Computed values

Calculations on the reaction CH3NC(CH)N* → CH3NCCH* + N* on Al/Cu-terminated θ-CuAl2(101) with optB88-vdW//rev-vdW-DF2 (remark: the same calculation in rev-vdW-DF2 missed its lab check; the surface itself rearranges) yield an activation barrier from the adsorbed reactant of 1.10 eV.

With RPBE on r2SCAN geometries, we obtain for Bi migration by the vacancy mechanism in TaSi2 in P6222 (on Si's site, paired with a vacancy of Si) (remark: not checked against measurements; activation energies built on it missed their lab check) a migration barrier (along [001]) of 1.41 eV, a upper bound on the migration barrier (in all three dimensions) of 1.47 eV and a top of the highest hop in which the guest moves (above the lowest guest-vacancy pair) of 0.49 eV.

With DD-PBE0 on HSE06 geometries, we obtain for the phosphorus-lanthanum pair (P(Si)–La(Hf)) in zircon-type HfSiO4 (charge +1, spin 1/2, about C2v symmetry, nucleus: Hf with 8 O at 2.08 to 2.34 Å, 2.15 Å from the atom with the most spin, mean of 2 alike) a net spin on the atom (in its Voronoi cell) of -0.010 electrons.

Calculations on F interstitial at the (111) twin boundary in MnP-type NiSi (one segregated atom for every 1.14 nm² of boundary) with PBEsol (remark: not checked against measurements; the cut leaves faces that lie above the crystal's plain ones) yield a Rice-Wang change in the work of separation per solute atom (negative if embrittling) (solute left where the cleavage finds it) of -2.14 eV.

With r2SCAN, we obtain for oxygen-site arsenic (As(O)) in trigonal YOF a local moment on the As atom (charge 0, in its PAW sphere) of 0.36 μB.

Calculations on Sn on Si's site next to interstitial Na in α-quartz SiO2 in P3221 (in its lowest form at each charge) with HSE06 (remark: depends on the cell's size; not checked against measurements) yield a pressure coefficient of the transition level's height above the valence band (+1/0) of 110 meV/GPa and a pressure coefficient of the transition level's depth below the conduction band (+1/0) of -5 meV/GPa.

With LAK ΔSCF on r2SCAN geometries, we obtain for an O atom (of a hydroxyl; neighbours Ga at 1.93 Å (which has 3 O), In at 2.27 Å (6 O), Zn at 2.28 Å (5 O); H at 1.004 Å; 1.0 Å from the defect) at interstitial H (charge -1; as a hydroxyl; nearest metals Zn at 2.5 Å, In at 2.6 Å, In at 2.6 Å, Ga at 2.6 Å and In at 2.9 Å) in amorphous indium gallium zinc oxide with an atomic ratio of In:Ga:Zn = 3:1:1 (remark: a learned potential made the glass; metals trap two of the electrons, and in HSE06 such forms are almost never as stable as charge +1; includes a lasting rearrangement of the glass; without the cell's charged background, about 0.2 eV higher per unit of positive charge) a core-level O 1s binding-energy shift (relative to its element's mean in the defect-free film) of 0.91 eV.

With harmonic transition-state theory on rev-vdW-DF2, we obtain for the Si2H6* + Br* → SiH3SiH2* + HBr* step on Si-terminated NbSi2(10-12) bearing a Br precoverage of 6.5 atoms per nm² (simulation cell of 1.53 nm² in the surface plane) (remark: this method missed its lab check on clean surfaces' barriers; the surface itself rearranges; an adsorbed state may be short-lived; the barrier may be too high, as the path starts above the reactants' lowest state; the layer rearranges into a higher form than its reference, and a lower one may exist) a log10 of the forward rate constant in s⁻¹ (200 °C, per site at unit coverages) of -9.1, a log10 of the forward rate constant in s⁻¹ (300 °C, per site at unit coverages) of -5.5 and a log10 of the forward rate constant in s⁻¹ (400 °C, per site at unit coverages) of -3.0.

With HSE06 on r2SCAN geometries, we obtain for a Ga atom (neighbours O at 1.97, 1.97, 2.00 and 2.16 Å; nearest metal Zn at 2.93 Å; 1.99 Å from the defect) with the most spin in its sphere at an O vacancy holding one H (charge 0; as H on metal; the missing O was bonded to 1 In, 1 Ga and 1 Zn; nearest metals Zn at 1.7 Å, Ga at 2.0 Å, In at 2.6 Å, Ga at 3.1 Å and Ga at 3.3 Å) in amorphous indium gallium zinc oxide with an atomic ratio of In:Ga:Zn = 1:2:1 (remark: a learned potential made the glass; it may ionize in a larger cell; this form is never the stable one in HSE06) a net s spin on the atom (in its PAW sphere) of 0.168 electrons, a net p spin on the atom (in its PAW sphere) of 0.102 electrons and a net d spin on the atom (in its PAW sphere) of 0.005 electrons.

Calculations on a Si3≡Si• dangling bond near the HfO2/Si(001) interface (0.6 Å into the Si from interface 1, the upper (001) face of Si against HfO2, total charge 0, reaction: Si-H → bare Si + H on a nearby anion) with HSE06 + transition-state theory with a kT/h prefactor (remark: one path at one site in one model; this method missed its lab check) yield a log10 of the zero-point-corrected forward rate per second (at 125 °C) of 1.8 and a log10 of the zero-point-corrected forward rate per second (at 400 °C) of 6.5.

Calculations on the beryllium-beryllium pair (Be(Ga)–Be(Ga)) in β-Ga2O3 in C2/m, #12 (charge -1, spin 1/2, on the Ga site with 4 O at a mean 1.84 Å and the Ga site with 4 O at a mean 1.84 Å, about Cs symmetry, nucleus: Ga with 4 O at 1.83 to 1.87 Å, 3.45 Å from the atom with the most spin, mean of 2 alike) with DD-PBE0 on HSE06 geometries (remark: the isotropic part lacks core polarization) yield an isotropic ⁶⁹Ga hyperfine coupling a of -7.04 MHz and an axial ⁶⁹Ga hyperfine coupling b (A∥ = a + 2b) of 0.43 MHz.

With LAK on r2SCAN geometries, we obtain for an O atom (bonded to 3 In and 1 Zn; 2.64 Å from the defect) at an O vacancy with one H 2.5 Å away (charge -1; as H on metal; the missing O was bonded to 2 In and 1 Ga; the metals nearest to the vacant site are In at 1.4 Å, Ga at 1.6 Å, In at 2.2 Å, In at 3.2 Å and In at 3.5 Å) in amorphous indium gallium zinc oxide with an atomic ratio of In:Ga:Zn = 10:1:1 (remark: such values missed their lab check; a learned potential made the glass; metals trap two of the electrons, and in HSE06 such forms are almost never as stable as charge +1) a quadrupole coupling C_Q of ¹⁷O of 3.19 MHz.

Calculations on the (33-65) twin grain boundary in WC-structured TaN with PBEsol + Landauer transport (remark: the same calculation in r2SCAN missed its lab check on pure metals' clean boundaries; a lower structure may exist; sensitive to the cell, as the crystal has few channels; its magnetic state is unsure) yield a specific resistance of 46.3 fΩ m², a mean electron reflection probability of 65.3 % and a Landauer conductance per area of 0.01411 ×10¹⁵ S/m².

Calculations on a Ga atom (bonded to 4 N at 1.84 to 1.98 Å; 3.1 Å from the defect's centre; 4.2 Å into the GaN from the interface at the N face (000-1) of GaN) at a Ga vacancy (charge -3; 4.2 Å into the GaN from the interface at the N face (000-1) of GaN) in a stack of Al2O3 on (0001) GaN with PBEsol ΔSCF on HSE06 geometries (remark: atoms' shifts narrowly missed their lab check; one small model of the interface; the glass has partly ordered) yield a core-level Ga 2p binding-energy shift (relative to the mean line inside the GaN without the defect) of -1.34 eV, an initial-state part of the Ga 2p shift (relative to the mean line inside the GaN without the defect) of -1.35 eV and a final-state (screening) part of the Ga 2p shift (relative to the mean line inside the GaN without the defect) of 0.01 eV.

Calculations on an O atom (neighbours Zn at 1.96 Å (which has 4 O), Zn at 1.97 Å (5 O), In at 2.14 Å (5 O), In at 2.15 Å (6 O)) in amorphous indium gallium zinc oxide with an atomic ratio of In:Ga:Zn = 2:1:2 (melt-quench model no. 7, without defects, 1 eV smearing, energy calibration from the experimental ZnO peak position) with r2SCAN with a full core hole (remark: not checked against measurements; a learned potential made the glass) yield a peak cross-section of the O K-edge absorption (1st of 4 peaks) of 0.72 Mb, a peak cross-section of the O K-edge absorption (2nd of 4 peaks) of 1.05 Mb, a peak cross-section of the O K-edge absorption (3rd of 4 peaks) of 0.87 Mb and a peak cross-section of the O K-edge absorption (4th of 4 peaks) of 0.43 Mb.

Calculations on Sb on Sn's site next to Zn on Sn's site in rutile SnO2 in P42/mnm (charge 0, spin 1/2, about Cs symmetry, nucleus: Zn with 6 O at 2.05 to 2.27 Å, part of the defect, 2.27 Å from the atom with the most spin) with DD-PBE0 on HSE06 geometries yield a quadrupole coupling eQVzz/h of ⁶⁷Zn of 16.4 MHz and a net spin on the atom (in its Voronoi cell) of -0.003 electrons.